DFT results

Compound & System & Theory & Remark & Mean effective coordination number of Lu & Mean bond length of Lu [Å] & Mean Bader charge of Lu [e] & Shortest distance from Lu to Lu [Å] & Shortest distance from Lu to O vacancy [Å] & Mean change in the bond vectors far from the dopants [Å] \\
\hline
a free-standing (001) film of 6 cation layers cut from polar orthorhombic (Pca21) HfO2 & polar axis c, 1×2 cell, with 2 × (OH⁻ added on the positive face and H⁺ added on the negative face), doped with 2 Lu for Hf and 1 O vacancy per 52 Å² cell, dopants in the outermost cation layer at the polarization's negative face & r2SCAN+rVV10 & not checked against measurements & 4.85 & 2.131 & 2.08 & 3.69 & 2.23 & 0.01 \\